DFT results

1. Ra4GdMn3O12 (space group R-3m): HSE06 calculated band-gap energy 0.16 eV
2. barium strontium iodide BaSr₂I₆ (space group No. 12): r2SCAN+rVV10 minimum Sr–I interatomic distance 3.28 Å, minimum Ba–I interatomic distance 3.42 Å
3. Na3CrNp2S6 (space group C2/m): r2SCAN b-axis hole mass m_h,b 1.6 m0, hole mass 4° off the bc-plane normal 1.9 m0, effective mass of holes at 4° to the c-axis 9.5 m0
4. Al₄C₂SeS (space group No. 82): r2SCAN B/G ratio 1.62, compressional wave velocity 8.12 km/s, v_t 4.73 km/s, average sound velocity 5.25 km/s, Debye temperature 622 K, lower limit of lattice thermal conductivity 1.6 W m-1 K-1
5. La3MnGa3 (space group C2/m): r2SCAN shortest Ga–Ga bond length 2.63 Å, minimum Mn–Ga interatomic distance 2.67 Å, minimum La–Ga interatomic distance 3.22 Å
6. barium zinc tin silicide Ba₂Zn₂SnSi (space group No. 187): r2SCAN formation enthalpy -0.53 eV per atom
7. La-Pd-Sn compound LaPd₂Sn₂ (space group No. 12): r2SCAN number of electrons in occupied 5d states per La atom 2.0, occupied La 5d band center relative to the Fermi level -2.11 eV, number of electrons in occupied 4f states per La atom 0.1, occupied La 4f band center relative to the Fermi level -1.78 eV, number of electrons in occupied 4d states per Pd atom 9.3, occupied Pd 4d band center relative to the Fermi level -3.21 eV
8. Sc-Ta-Ir compound Sc₂TaIr₉ (space group No. 123): r2SCAN size of the Ta NMR quadrupolar coupling C_Q 251 MHz, highest zero-field quadrupole resonance frequency of the Ta nuclei 53.7 MHz
9. cesium silver manganese chloride Cs₃AgMn₂Cl₉ (space group No. 164): r2SCAN+U+rVV10 volume 26.3 Å3/atom
10. Zr5Bi (space group Cmmm): r2SCAN avg. Bader charge (Zr) 0.30 e, avg. Bader charge (Bi) -1.50 e
11. SrRuO₄F (space group No. 12): HSE06 calculated lowest direct bandgap 1.70 eV
12. FrCm(SO4)2 (space group P-3): r2SCAN formation enthalpy -2.17 eV per atom
13. sodium calcium copper bromide Na₂CaCuBr₅ (space group No. 36): r2SCAN+rVV10 energy above the ground-state hull 39 meV atom⁻¹, atomization energy per atom 3.39 eV per atom, density 3.81 g cm⁻³
14. OsSbSe (space group No. 14): r2SCAN elastic stiffness C46 -24.5 GPa
15. CaY₂Se₂S₂ (space group No. 10): r2SCAN+rVV10 principal EFG component V_zz at the S site -1.65 ×10²¹ V/m², quadrupole asymmetry parameter for sulfur 0.71, size of the S NMR quadrupolar coupling C_Q 2.77 MHz, highest zero-field quadrupole resonance frequency of the S nuclei 1.50 MHz
16. Ta-Nb-Pd compound TaNb₂Pd (space group No. 99): r2SCAN volume 17.2 Å3/atom